Formula; Space group; System; Functional; Remark; VBM depth below vacuum [eV]
InSb; -; thin (110)-oriented layer, about 11 Å thick, with P for the outermost Sb; r2SCAN; -; 4.92
Mg2SSe; R3m; (11-20) surface, 6.2 Å film; HSE06@PBE; -; 6.61
monoclinic Sb2SeTe2; Pm; (010) surface plane, 14.7 Å film; HSE06; -; 5.20
monoclinic ordered MoS1.5Se0.5; Cm; 2D form, 2 layers; HSE06@PBE; doubtful; 5.88
HgZn2SeTe2; Imm2; (100) surface, 6.4 Å film; HSE06@PBE; -; 5.68
trigonal Mg2SnS3; P-3m1; (10-10) surface plane, 6.6 Å film; optB86b-vdW; -; 5.89
alpha-Ga2O3; R-3c; (0001) surface, 4.5 Å film; PBEsol+D3(BJ); -; 6.34
InGa2As3; Cmc21; (010) surface, 10.6 Å film; HSE06@PBE; -; 5.22
orthorhombic ordered InBr0.5I0.5; Amm2; 2D form, 3 layers; HSE06@PBE; doubtful; 4.90
orthorhombic Ga3PAs2; Imm2; (010) surface plane, 12.0 Å film; r2SCAN; -; 5.29
Pt2TeSSe2; -; sheet; PBEsol; doubtful; 5.28
trigonal Zn3Si2GeN6; P31m; (10-10) surface plane, 4.7 Å film; r²SCAN+D3(BJ); -; 5.80